First-principles data

## amorphous gallium zinc oxide with an atomic Ga:Zn ratio of 1:5, Zn atom (neighbours O at 1.93, 1.93 and 2.00 Å; nearest metal Ga at 2.83 Å; 2.03 Å from the defect) at an O vacancy (charge +1; the missing O was bonded to 1 Ga and 3 Zn; nearest metals Ga at 1.7 Å, Zn at 2.0 Å, Zn at 2.6 Å, Zn at 2.8 Å and Ga at 3.2 Å)
DFT (r2SCAN) results
remark: not checked against measurements; a learned potential made the glass; the isotropic part lacks core polarization; this form is never the stable one in HSE06
⁶⁷Zn Fermi contact coupling constant: 101 MHz
smallest-magnitude principal component of the zinc-67 hyperfine interaction: 91.0 MHz
⁶⁷Zn hyperfine principal value (intermediate in magnitude): 94.0 MHz
largest-magnitude principal value of the ⁶⁷Zn hyperfine tensor: 117 MHz

## SiO2(101) (α-cristobalite, 4.9 single silanols/nm²), band of the Si-O stretch of OH bonded to Si (mixed with the motion of the slab's own bonds; bend of OH bonded to Si; 2 modes per cell) at the reacting site before the step O-SiMe3* + ZnEt2 → O-ZnEt* + SiMe3Et (earlier: SiMe3(NMe2) binds at O-H and loses NMe2 as HNMe2), slab model with a cell area of 1.6 nm²
DFT (PBEsol) results
remark: not checked against measurements
IIR per cell (E ⊥ surface): 2.8 km/mol

## amorphous indium gallium oxide with an atomic In:Ga ratio of 3:1, O atom (bonded to 3 In; 3.79 Å from the defect) at an O vacancy (charge 0; the missing O was bonded to 4 In; nearest metals In at 1.8 Å, In at 2.0 Å, In at 2.4 Å, In at 2.6 Å and In at 3.3 Å)
LAK on r2SCAN geometries results
remark: such values missed their lab check; a learned potential made the glass; it may ionize in a larger cell
nuclear quadrupole coupling constant C_Q of ¹⁷O: 4.18 MHz

## bare W(110) slab, O atom (bonded to C and Si) of intact adsorbed Si(OEt)4, adsorbed at a surface density of 0.88 × 10¹⁴ per cm²
PBEsol ΔSCF on r2SCAN+rVV10 geometries results
remark: its lab check passed, but had no case like this; partly dissociated, with a bond stretched by over 18%; at best metastable, as a reacted form is lower; the hole is probably overscreened in this small cell
O 1s core-level binding energy relative to EF (calibrated against one experimental peak): 532.35 eV

## bare Al(111) slab, Cl atom (bonded to Al of the surface) of reacted SiHCl3 (split into Cl2HSi (on Al) and Cl (on Al)), adsorbed at a surface density of 0.91 × 10¹⁴ per cm²
r2SCAN+rVV10 results
remark: other products may be lower
Cl(adsorbate)-Al(surface) bond distance: 2.20 Å
Δz above the uppermost heavy atom of the adsorbate-free surface: 2.6 Å

## monoclinic (P21/c) ZrO2 with Ce on 12.5% of the cation sites, with the dopants filling adjacent cation planes in turn, normal to the polar phase's a axis, stress-free, Zr28Ce4O64 cell
hybrid DFT (HSE06) results
tr(ε^S)/3 (static, relative): 20.8
lowest principal static dielectric constant at constant strain: 17.8
intermediate principal value of the clamped static dielectric tensor: 21.4
largest principal static εr at constant strain: 23.2

## gas-phase reaction Hf(CH3O)3Cp + SiH3NHSiH3 → Hf(N(SiH3)2)(CH3O)2Cp + CH3OH, second reactant: a molecular model of an imide bridge; surface modeled: silicon nitride
transition-state theory with Eckart tunneling on ωB97M-V//ωB97X-D3(BJ) results
remark: not checked against measurements
log10 per-collision reaction probability (HPL, 100 °C): -10.7
log10 per-collision reaction probability (HPL, 200 °C): -9.9
log10 per-collision reaction probability (HPL, 300 °C): -9.3
log10 per-collision reaction probability (HPL, 400 °C): -8.9

## hydroxylated wurtzite ZnO(10-10), with 3.0 terminal OH, 3.0 bridging OH and 3.0 H2O per nm², C atom (in C6H18HfN3; bonded to 3 H and N; one of 6 alike) of the adsorbed product of the step O-H* + Hf(NMe2)4 → O-Hf(NMe2)3* + HNMe2, coverage 0.75 per nm²
r2SCAN+rVV10 results
remark: the product may have lower forms
minimum bond distance r_min(C–H): 1.09 Å
d_max(C–H): 1.10 Å
d_C-N: 1.45 Å
Δz above the uppermost heavy atom of the adsorbate-free surface: 2.2 Å

## hexagonal tantalum nitride (space group P-6m2, #187), vacancy-mediated migration of Pt, replacing nitrogen, with a nitrogen-site vacancy as its partner
PBEsol on r2SCAN geometries results
remark: not checked against measurements; the host rearranges differently round the pair and the lone vacancy
vacancy–solute binding energy, positive for attraction: 1.06 eV

## reaction Si3H8* → SiH3SiH2SiH2* + H* on Si-terminated IrSi(011) (axes b < a < c) precovered with 5.1 F per nm², periodic surface cell of 1.57 square nanometres
harmonic transition-state theory on optB88-vdW//rev-vdW-DF2 results
remark: the same calculation in rev-vdW-DF2 missed its lab check on clean surfaces' barriers
log10(k_rev/s⁻¹) at 300 °C, per site at unit coverages: 1.1

## Au (space group Fm-3m), interstitial B, most stable site, B next to 6 Au
DFT (r2SCAN) results
remark: rough, from a coarse k-mesh
V_rel: 8.9 Å3

## a-In–Ga–Zn–O with cation ratio In:Ga:Zn = 4:1:1, O atom (bonded to 2 In and 1 Ga; 4.00 Å from the defect) at an O vacancy holding one H (charge -1; as H on metal; the missing O was bonded to 4 In; nearest metals In at 1.9 Å, In at 1.9 Å, In at 2.2 Å, In at 2.7 Å and In at 3.9 Å)
LAK on r2SCAN geometries results
remark: such values missed their lab check; a learned potential made the glass; it may ionize in a larger cell; metals trap two of the electrons, and in HSE06 such forms are almost never as stable as charge +1
nuclear quadrupole coupling constant C_Q of ¹⁷O: 2.99 MHz